Calculated properties

PBEsol predicts that the band of the C-H stretch of CH2 bonded to three Ru (the lower in wavenumber of 2 such; one mode per cell) at the reacting site after the step Me* → CH2* + H* (earlier: Me is adsorbed alone) on uncovered (0001) face of ruthenium (1.0 nm² per periodic cell) (remark: the product may have lower forms) has an average length of the bonds undergoing the stretching vibration of 1.238 Å.
binary-encounter-Bethe (BEB) theory on G0W0 levels//ωB97X-D3(BJ) gives gaseous Ta(iPr)Cl4 (name: tetrachloro(isopropyl)tantalum) (remark: not checked against measurements) a total ionisation cross section σ_ion for 12 eV electrons of 0.465 Å², a total ionisation cross section σ_ion for 15 eV electrons of 3.63 Å², a total ionisation cross section σ_ion for 20 eV electrons of 10.3 Å², a total ionisation cross section σ_ion for 30 eV electrons of 19.2 Å², a total ionisation cross section σ_ion for 50 eV electrons of 25.9 Å² and a total ionisation cross section σ_ion for 70 eV electrons of 27.1 Å².
DD-PBE0 on HSE06 geometries gives In_P in indium monophosphide (charge +3, spin 1/2, about Cs symmetry, nucleus: P with 4 In at 2.56 to 2.60 Å, 3.31 Å from the atom with the most spin, mean of 2 alike) (remark: this charge is never the stable one; the isotropic part lacks core polarization) a ³¹P isotropic hyperfine interaction a_iso of 108 MHz and an axial hyperfine parameter b of phosphorus-31 (with A∥ = a + 2b) of 24.9 MHz.
HSE06 on r2SCAN geometries predicts that interstitial Na at the inversion domain boundary of the type IDB* on (10-10) in indium mononitride (P6_3mc) (net charge +1 e) (remark: not checked against measurements) has a segregation energy at the lowest-energy site in the fault (negative = bound) of -0.650 eV.